{"formula": "reaction 2 Ni(acac)2(g) + 1/2 Si2Cl6(g) + 7/2 H2(g) → Ni2Si(s) + 4 CH3C(O)CHCCH2(g) + 3 HCl(g) + 4 H2O(g)", "case": "acac: acetylacetonate", "xc": "optB88-vdW//rev-vdW-DF2", "remark": "this method missed its lab check, putting depositions too far uphill", "electronic reaction energy [eV]": 7.89, "reaction free energy with each gas at 1 bar (200 °C) [eV]": 2.97, "reaction free energy with each gas at 1 bar (300 °C) [eV]": 1.98, "reaction free energy with each gas at 1 bar (400 °C) [eV]": 1.00}
{"formula": "Co(iPr-dad)2 adsorbed on Co/Si-terminated CoSi(100)", "case": "iPr-dad: 1,4-diisopropyl-1,4-diazabutadiene", "xc": "optB88-vdW//rev-vdW-DF2", "remark": "the same calculation in rev-vdW-DF2 missed its lab check; an adsorbed state has a lower form, perhaps behind a barrier", "adsorption energy (negative if bound) [eV]": -2.29, "formation energy (against Co(s), CH4(g), NH3(g) and H2(g)) [eV]": 13.34}
{"formula": "shorted capacitor of wurtzite Al0.67Sc0.33N (0001) on Ti-ended TiN(111) and under Al(111)", "case": "8 cation planes thick, ordered alloy with zigzag chains of the rarer cation, rock-salt TiN and fcc Al strained to fit the film, abrupt single-domain model, at the top electrode", "xc": "PBEsol with a finer k-mesh on r2SCAN+rVV10 geometries", "remark": "the same calculation in r2SCAN+rVV10 missed its lab check; the bottom electrode is strained by up to 5.6%; an electrode reconstructed; includes any change in the interface's bonding", "change in the electron barrier on polarization switching (pointing away from the electrode minus toward it) [eV]": 0.03}
{"formula": "gas-phase reaction HfF4(CO) → HfF4 + CO", "xc": "PBE0-D3(BJ)", "Hf-C distance to the leaving ligand in the reactant [Å]": 2.683, "total Wiberg-Mayer bond order to the leaving ligand": 0.24, "relaxed force constant of the bond that breaks [N/m]": 27, "Bader charge on the leaving ligand in the reactant [e]": 0.04, "electronic dissociation energy to unrelaxed fragments [kJ/mol]": 40}
{"formula": "the reaction CH3CH2CH2CH2* → CH3CH2CH2CH* + H* on Ru(0001)", "xc": "r2SCAN+rVV10//rev-vdW-DF2", "remark": "the same calculation in rev-vdW-DF2 missed its lab check", "activation barrier from the adsorbed reactant [eV]": 0.21}
{"formula": "splitting of a free CH2BrI molecule into neutral CH2I and Br fragments", "xc": "PBE0-D3(BJ)//ωB97X-D3(BJ)", "remark": "not checked against measurements", "bond dissociation energy at 0 K [eV]": 2.72}
{"formula": "hydrogenated amorphous silicon carbonitride (SiCN:H) with 21% H (modelled as Si46N32C26H28)", "case": "reaction Si-N + NH3 → Si-NH2 + H-N of one molecule with one Si-N bond, at one 1.86 Å bond picked as typical, with the attacked Si bonded to 2 N and 2 C, and the leaving N to 3 Si at angles of 117° and 128° to the bond", "xc": "transition-state theory on r2SCAN+rVV10", "remark": "not checked against measurements; the glass is a bond-switching model; other bonds change too; this glass's gap and easiest reactions may be those of defects; a higher saddle may lie on the way; counted from a lower form of the glass; no tunnelling or back reaction", "log10 of the rate per bond in s⁻¹ (in equilibrium with the gas at 1 bar, 400 °C)": -15.8, "log10 of the rate per bond in s⁻¹ (in equilibrium with the gas at 1 bar, 900 °C)": -7.2}
{"formula": "gas-phase reaction C6H5NH2 + cyclo[OSiH2OSiH2OSiH2OSiH2] → C6H5NHSiH2OSiH2OSiH2OSiH2OH", "case": "second reactant: a molecular model of a siloxane ring of four Si; surface modeled: silica", "xc": "transition-state theory with Eckart tunneling on ωB97M-V//ωB97X-D3(BJ)", "remark": "not checked against measurements", "log10 of the reaction probability per collision (100 °C, high-pressure limit)": -23.8, "log10 of the reaction probability per collision (200 °C, high-pressure limit)": -20.2, "log10 of the reaction probability per collision (300 °C, high-pressure limit)": -17.8, "log10 of the reaction probability per collision (400 °C, high-pressure limit)": -16.1}
{"formula": "crystalline W(C2HF6P)(CO)5 (C2HF6P SMILES: FC(F)(F)PC(F)(F)F)", "case": "molecular crystal, SG P-1, 2 f.u./primitive cell", "xc": "rev-vdW-DF2", "remark": "this method missed its lab check on differences between like compounds; melting and decomposition are ignored; this method overstates metal-organics' vapor pressures, on average over tenfold; a very soft mode may overstate the entropy and pressure; this functional's sublimation energies depend on the pseudopotentials", "log10 of the vapor pressure in Pa (-50 °C)": -1.4, "log10 of the vapor pressure in Pa (0 °C)": 2.2, "log10 of the vapor pressure in Pa (25 °C)": 3.6, "log10 of the vapor pressure in Pa (50 °C)": 4.7, "sublimation temperature at a vapor pressure of 1 Torr [K]": 271}
{"formula": "surface decomposition of CH3CH2CH* to CH3CH2C* + H* on the Al termination of Al3Ti(110)", "xc": "optB88-vdW//rev-vdW-DF2", "remark": "the same calculation in rev-vdW-DF2 missed its lab check", "activation barrier from the adsorbed reactant [eV]": 0.53}
{"formula": "Si(100)-2×1:H, with a single H on every dimer atom", "case": "reaction Si-H* + Mo(cht)(CO)3 → Si-Mo(CO)3(cht·H)* (Mo(cht)(CO)3 = tricarbonyl(cycloheptatriene)molybdenum), 1.18 nm² slab cell, gas phase at 10 Pa", "xc": "transition-state theory on HSE06-D3(BJ)//r2SCAN+rVV10", "remark": "r2SCAN+rVV10 missed its lab check on sticking probabilities; the product can fall back, so it assumes a further step that takes 1 s", "log10 of the net rate per site in s⁻¹, ignoring competing reactions (150 °C)": -9.0, "log10 of the net rate per site in s⁻¹, ignoring competing reactions (250 °C)": -10.1, "log10 of the net rate per site in s⁻¹, ignoring competing reactions (350 °C)": -10.8, "log10 of the net rate per site in s⁻¹, ignoring competing reactions (450 °C)": -11.3}
{"formula": "reaction [Zn(H2O)6]²⁺ + CH3S⁻ ⇌ [Zn(CH3S)(H2O)4]⁺ + 2 H2O in aqueous solution", "case": "ligand, in any protonation state: methanethiolate", "xc": "r2SCAN-D4/SMD//B3LYP-D4 with no outer waters", "remark": "the same calculation in ωB97M-V/SMD missed its lab check; the method's mean absolute error on like measurements is 8.8 log units", "log10 of the binding constant at 25 °C": 16.0}